Simulation summary

[HSE06 hybrid DFT] BiSb3Te3Se3, two-dimensional crystal: electron affinity = 4.64 eV
[PBE+D3(BJ)] trigonal ordered InTe0.25Se0.5S0.25 (P3m1), neutral point defect V_In (site 2 of 4), 32-atom host supercell: mean outward shift of the defect site's first shell of neighbours = 0.238 Å, largest shift of a host atom = 1.303 Å
[PET-MAD-S 1.6 (machine-learned potential)] trigonal Zn3SeTe2 (P3m1): shear modulus (Hill average) = 25.77 GPa, Young's modulus (Hill average) = 66.04 GPa, elastic constant C11 = 88.73 GPa, elastic constant C12 = 32.36 GPa, elastic constant C13 = 28.23 GPa, elastic constant C33 = 97.50 GPa
[HSE06@PBE] (11-20) rhombohedral ordered In0.5Al0.5Sb surface (R3m), 4.5 Å slab: calculated band gap = 1.80 eV
[r2SCAN meta-GGA] rhombohedral GeSb2Se4 (R3m), two-dimensional crystal, 2 layers thick (remark: doubtful): work function = 5.79 eV
[GGA-PBEsol] tetragonal ordered Hf0.5Zr0.25Ti0.25O2 (I-4), neutral point defect Ti_i, 24-atom host supercell: largest shift of a host atom = 0.222 Å
[r2SCAN meta-GGA] rhombohedral Al4Zr3C6 (R-3m), point defect P_C (next to 6 Zr), dopant: P, 4.17%: density of states within about 0.4 eV of the Fermi level = 0.131 states/eV per atom
[r2SCAN meta-GGA] CaYScTe2Se2 (P2/m) (remark: doubtful: it includes the strain energy of another functional's geometry): formation energy = -1.88 eV/atom
[GGA-PBEsol] orthorhombic ordered AlP0.25As0.75 (Pmm2), point defect Te_As (site 2 of 2), 1 of 12 replaced: calculated widest gap near the Fermi level = 1.212 eV, calculated gap between filled and empty levels = 0.000 eV
[GGA-PBE] iron carbide (Fe3C), (100) thin film, approximately 8 Å thick: density of states within about 0.2 eV of the Fermi level = 0.909 states/eV per atom, spin polarisation near the Fermi level = -37.49 %, largest spin moment on one atom = 2.569 μB
[MACE-MPA-0 (machine-learned potential)] (010) monoclinic ordered Sr0.5Ca0.5Ni2As2 surface (C2/m), 6.1 Å slab: surface energy = 0.92 J/m2
[MACE-MPA-0 (machine-learned potential)] (100) monoclinic PtNi4 surface (C2/m), 10.8 Å slab: surface energy = 2.26 J/m2
[r2SCAN meta-GGA] cubic TaV4Mo (F-43m), neutral point defect Mo_Ta, 24-atom host supercell: density of states within about 0.4 eV of the Fermi level = 0.560 states/eV per atom
[GGA-PBEsol] MgSb2 (P21/m), (010) surface, 10.1 Å film: work function = 3.96 eV
[r2SCAN meta-GGA] trigonal BAl3P2As2 (P3m1), neutral point defect V_P (next to 4 Al), 32-site supercell, all Δμ = 0 relative to the elemental phases: formation energy = 4.41 eV
[HSE06@PBE] ZnO (F-43m), (110) surface, 8.2 Å film: calculated smallest direct gap = 2.821 eV; vs lab value: bulk ZnO (zinc blende, F-43m): band gap = 3.27 eV
[HSE06 hybrid DFT] monoclinic In5GaSbPAs4 (Pm) (remark: doubtful: it includes the strain energy of another functional's geometry): energy of mixing from In5GaP2As4 and In5GaSb2As4 in the Pm structure = 17.83 meV/atom
[PET-MAD-S 1.6+D3(BJ) (machine-learned potential)] orthorhombic ZnAl2P2I2 (Fmm2): lowest optical phonon at the zone centre (negative if imaginary) = 66.56 cm⁻¹
[DFT-LDA] cubic ordered Mg0.25Zn0.75O (P-43m), neutral point defect Mg_Zn, 32-site supercell, all Δμ = 0 relative to the elemental phases (remark: doubtful: it includes the strain energy of another functional's geometry): formation energy = -2.43 eV
[DFT-LDA] (11-20) trigonal PdNiSi surface (P3m1), 4.0 Å slab: work function = 4.69 eV
[r2SCAN meta-GGA] monoclinic LaPt3Si (Pm), neutral point defect V_La, 30-atom host supercell: mean outward shift of the defect site's first shell of neighbours = -0.031 Å, largest shift of a host atom = 0.136 Å
[GGA-PBEsol] B3 zirconium carbide, neutral point defect V_Zr, carbon-rich, 32 atoms/cell (remark: doubtful: it includes the strain energy of another functional's geometry): formation energy = 7.63 eV
[GGA-PBEsol] cubic Pt2CdGa3 (Pn-3m) (remark: doubtful): density of states within about 0.4 eV of the Fermi level = 0.383 states/eV per atom, energy of mixing from PtCd2 and PtGa2 in the Fm-3m structure = 44.09 meV/atom
[PET-OMat-S+D3(BJ) (machine-learned potential)] monoclinic BiSbSTe2 (C2/m): lowest optical phonon at the zone centre (negative if imaginary) = 40.75 cm⁻¹